Calculated properties

compound & space group & system & theory & remark & result \\
\hline
alpha-aluminium oxide & R-3c & Li on the Al site, spin-polarized, total moment 0 μB at charge state 0 and 1 μB at charge state -1 & HISS & one vibration describes it poorly; such barriers missed their lab check, and real ones can be far lower & classical capture barrier from the configuration-coordinate curves (hole capture at charge -1) 0.79 eV \\
4H-carborundum & P63mc & Si-on-C antisite adjacent to Mg on the Si site, Si at the h site, C at the k site, total moment 2 μB for q = +2 and 1 μB for q = +1, metastable geometry for q = +2 & r2SCAN meta-GGA & it has rearranged away from the named sites; one charge is never the lowest (negative U); from an extrapolated curve; such barriers missed their lab check, and real ones can be far lower & classical capture barrier from the configuration-coordinate curves (electron capture at charge +2) 1.22 eV \\
monoclinic HfO2 & P21/c & S on O's site next to a vacancy of O, on the O site with 3 Hf neighbours at a mean 2.08 Å and the O site with 3 Hf neighbours at a mean 2.08 Å, net spin 0 μB at charge +2 and 1 μB at charge +1, in a metastable form at charge +1 & HSE06 hybrid DFT & it has rearranged away from the named sites; the host also self-traps holes; such barriers missed their lab check, and real ones can be far lower & classical capture barrier from the configuration-coordinate curves (hole capture at charge +1) 2.32 eV \\
beta-Ga2O3 & C2/m & S on O's site next to a vacancy of Ga, on the Ga site with 4 O neighbours at a mean 1.84 Å and the O site with 3 Ga neighbours at a mean 1.87 Å, net spin 0 μB at charge +1 and 1 μB at charge 0 & HISS & one charge is never the lowest (negative U); the same atoms are lower as another defect; a lower electronic state was found; it has rearranged away from the named sites; from an extrapolated curve; such barriers missed their lab check, and real ones can be far lower & classical capture barrier from the configuration-coordinate curves (electron capture at charge +1) 0.59 eV; Marcus capture barrier (electron capture at charge +1) 0.38 eV \\